{"formula": "O interstitial in amorphous InGaZnO4 (cooling rate 3 K/ps)", "case": "peroxo site, q = 0 geometry: d(O–Ga) = 1.92 Å, d(O–In) = 2.22 Å, d(O′–Ga) = 1.94 Å, d(O′–In) = 2.14 Å, E_F = E_C, vs. ½O2", "xc": "DD-PBE0", "remark": "a learned potential made the glass; not checked against measurements, and a related check on crystals missed; one site in one model", "E_f (q = 0) [eV]": 0.79, "E_f (q = -2) [eV]": -1.26}
{"formula": "O_i defect in amorphous In-Ga oxide, cation ratio In:Ga = 2:1", "case": "site that forms a peroxide in charge state 0, with one O bonded to Ga at 2.07 Å and In at 2.31 and 2.55 Å and the other to In at 2.14 and 2.19 Å, E_F at the CBM, referenced to ½O2", "xc": "DFT (r2SCAN)", "remark": "a learned potential made the glass; not checked against measurements, and a related check on crystals missed; one site in one model", "E_f (q = 0) [eV]": 0.79, "E_f (q = -2) [eV]": -0.30}
{"formula": "SiH adspecies on the Si termination of NiSi2(111)", "xc": "RPBE//rev-vdW-DF2", "remark": "the same calculation in rev-vdW-DF2 missed its lab check", "formation energy (reference species: SiH4(g), H2(g)) [eV]": 0.13}
{"formula": "C2 adspecies on the Si termination of TaSi2(10-12)", "xc": "r²SCAN+rVV10//rev-vdW-DF2", "remark": "the same calculation in rev-vdW-DF2 missed its lab check", "formation energy (reference species: CH4(g), H2(g)) [eV]": 3.75}
{"formula": "F-doped amorphous In-Zn-O (one F_O, In:Zn = 5:1)", "case": "O site originally coordinated by three In at 2.04, 2.11 and 2.15 Å, Fermi level at the CBM, relative to ½F2 and ½O2", "xc": "HSE06 (relaxed in HSE06)", "remark": "a learned potential made the glass; not checked against measurements; one site in one model", "E_f (q = +1) [eV]": -1.70}
{"formula": "Ti(CH3CH(CH3)O)2(NH3) adsorbed on N/Ti-terminated TiN(100)", "xc": "r²SCAN+rVV10//rev-vdW-DF2", "remark": "the same calculation in rev-vdW-DF2 missed its lab check", "ΔE_f (vs. Ti(s), CH4(g), H2O(g), NH3(g), H2(g)) [eV]": 0.00}
{"formula": "SiH2Cl adsorbed on Ni/Si-terminated NiSi(111)", "xc": "RPBE//rev-vdW-DF2", "remark": "the same calculation in rev-vdW-DF2 missed its lab check", "formation energy relative to SiH4(g), HCl(g) and H2(g) [eV]": -1.18}
{"formula": "near-interface V_O, amorphous HfO2 on 1L WSe2", "case": "2.0 Å from interface 2 on the amorphous HfO2 side, site bound to 3 Hf, Fermi energy at the valence band edge of the WSe2 monolayer, chemical potential from molecular O2", "xc": "HISS", "remark": "one site in one model; not checked against measurements", "E_f (q = +1) [eV]": 4.54}
{"formula": "CH3C(CH2)2NH2 adsorbed on the Mo/N-terminated (001) surface of β-Mo2N", "xc": "rev-vdW-DF2", "remark": "this method missed its lab check", "formation energy relative to CH4(g), NH3(g) and H2(g) [eV]": 1.37}
{"formula": "CH adspecies on the Si termination of NbSi2(10-12)", "xc": "rev-vdW-DF2", "remark": "this method missed its lab check", "formation energy (reference species: CH4(g), H2(g)) [eV]": 0.73}
{"formula": "N on O's site in amorphous In-Ga oxide (In:Ga = 1:2)", "case": "at an O site originally bonded to Ga at 1.88 Å, Ga at 1.91 Å, Ga at 1.95 Å, Fermi level at the conduction band minimum, against ½N2 and ½O2", "xc": "DD-PBE0", "remark": "a learned potential made the glass; not checked against measurements, and a related check on crystals missed; one site in one model", "E_f (q = +1) [eV]": 5.98, "E_f (q = -1) [eV]": 2.88}
{"formula": "nitrogen incorporated in place of oxygen in an amorphous oxide of In, Ga and Zn in the atomic ratio 2:1:2", "case": "O site, original bond lengths 1.90 Å (Ga) and 2.05, 2.05, 2.05 Å (Zn), Fermi energy at the CBM, relative to ½N2 and ½O2", "xc": "HISS", "remark": "a learned potential made the glass; not checked against measurements, and a related check on crystals missed; a single hole may be bound too weakly; one site in one model", "E_f (q = 0) [eV]": 4.73}